Calculated properties

DFT-PBE gives ZrMoN2 (P-6m2) a formation energy of -0.9 eV atom⁻¹.
DFT-PBEsol gives MnFeCo6 (#123) a formation energy of 0.1 eV atom⁻¹.
SCAN predicts that tetragonal tungsten disilicide (#139) has a formation energy of -0.3 eV atom⁻¹. Measurements on WSi2 (I4/mmm) find a formation enthalpy of -22 kcal/mol (C11 tetragonal).
MACE-MPA-0 (machine-learned potential) gives KAlGeO4 (#159) a formation energy of -2.4 eV atom⁻¹.
DFT-PBEsol gives Sn4S5Se3 (#160) a formation energy of -0.4 eV atom⁻¹.
DFT-PBEsol predicts that InGa3Te4 (#156) (remark: doubtful: it includes the strain energy of another functional's geometry) has a formation energy of -0.3 eV atom⁻¹.
DFT-PBEsol gives Ta2NbCN2 (#6) (remark: doubtful: it includes the strain energy of another functional's geometry) a formation energy of -1.1 eV atom⁻¹.
DFT-PBEsol gives Sn2GeSi (P3m1) a formation energy of 0.1 eV atom⁻¹.
DFT (LDA) predicts that Fe2AsBr (#187) (FM spin arrangement) (remark: doubtful: it includes the strain energy of another functional's geometry) has a formation energy of 0.1 eV atom⁻¹.
DFT-PBEsol predicts that CrMoCN (Cm) has a formation energy of -0.2 eV atom⁻¹.
PET-OMat-S (machine-learned potential) gives Na4Zn2CS2 (#123) a formation energy of 0.0 eV atom⁻¹.
BLYP gives V6BC3 (#38) (remark: doubtful: it includes the strain energy of another functional's geometry) a formation energy of -0.4 eV atom⁻¹.
optB88-vdW gives Ge2Ga2S5 (#164) a formation energy of -0.7 eV atom⁻¹.
SevenNet-l3i5 (machine-learned potential) predicts that CaSrCuO3 (#44) has a formation energy of -2.1 eV atom⁻¹.
optB88-vdW predicts that WMo3Se5Te3 (#156) (remark: doubtful: it includes the strain energy of another functional's geometry) has a formation energy of -0.4 eV atom⁻¹.
optB88-vdW predicts that Ge2SSe (#14) has a formation energy of -0.4 eV atom⁻¹.
DFT-PBE gives BaAgNiP2 (#119) (remark: doubtful: it includes the strain energy of another functional's geometry) a formation energy of -0.4 eV atom⁻¹.
vdW-DF gives YInGa2O6 (#164) a formation energy of -2.3 eV atom⁻¹.
rVV10 predicts that GeV3C3Sn (P3m1) has a formation energy of 0.2 eV atom⁻¹.
MACE-MPA-0 (machine-learned potential) gives Co2IrAg (#25) a formation energy of 0.4 eV atom⁻¹.
DFT-PBE gives Mn3Rh4Si3 (#36) a formation energy of -0.4 eV atom⁻¹.
PBE+D3(BJ) predicts that VSnS2Se2 (#156) has a formation energy of -0.6 eV atom⁻¹.
DFT-PBEsol gives MgAg6Zn (#123) a formation energy of -0.1 eV atom⁻¹.
DFT (r2SCAN) predicts that Pb2HfSnO6 (#123) has a formation energy of -2.2 eV atom⁻¹.